Li4SrN2 in I41/amd by DFT-r2SCAN → crystal density 2.46 g/cm^3, signed distance to the hull of all other phases (positive above) -15 meV per atom, atomisation energy per atom 3.06 eV atom⁻¹
RbCdBr3 in Pm-3m by DFT-HSE06 → computed smallest direct band-gap energy Eg,dir 2.56 eV
Cs2PdSbP in P2_1/m by DFT-HSE06 → computed VBM–CBM gap 1.37 eV
Y2Pt in Pnma by DFT-r2SCAN → crystal density 8.20 g/cm^3, signed distance to the hull of all other phases (positive above) -31 meV per atom, atomisation energy per atom 5.64 eV atom⁻¹, D(EF) 0.93 per eV per atom
Ba2YMoO6 in Immm by r2SCAN+U → crystal density 6.20 g/cm^3, signed distance to the hull of all other phases (positive above) -29 meV per atom
NaSrCu2F7 in C2/c by DFT-HSE06 → computed VBM–CBM gap 4.45 eV
TlCrTe2 in P-3m1 by DFT-HSE06 → computed VBM–CBM gap 0.00 eV
BaFe2O4 in Cmc21 by r2SCAN+U → largest site-resolved magnetic moment 3.67 μ_B, magnetization 0.00 T, energy gain of the FM state over the most stable alternative spin configuration -313 meV per magnetic atom [experimental value: ordered moment 4.58 μB (for Fe)]
BaLu2F8 in I-42m by DFT-PBE → volume 14.8 Å³/atom
CuCdVO4 in Cmcm by DFT-r2SCAN → ΔEf -1.79 eV atom⁻¹
Y7Fe16Co6 in Fm-3m by DFT-r2SCAN → crystal density 6.85 g/cm^3, atomisation energy per atom 4.59 eV atom⁻¹, D(EF) 0.827 per eV per atom
KCoMo2O8 in P-3m1 by DFT-r2SCAN → magnetic moment per atom 0.00 μB/atom
HoTa4C5 in R-3m by DFT-PBE → crystal density 13.24 g/cm^3, signed distance to the hull of all other phases (positive above) -20 meV per atom, D(EF) 0.28 per eV per atom
elpasolite Rb2NaBiF6 by DFT-HSE06 → computed VBM–CBM gap 6.43 eV
NaLaS2 in P-3m1 by an optimally tuned hybrid (PBE-based) → tuned amount of Fock exchange in the short range 34.2 %, quadratic spread of the Wannier function used to tune the functional 2.42 Å²
CsAsTeO6 in P312 by DFT-r2SCAN → crystal density 4.75 g/cm^3, signed distance to the hull of all other phases (positive above) -40 meV per atom, atomisation energy per atom 3.94 eV atom⁻¹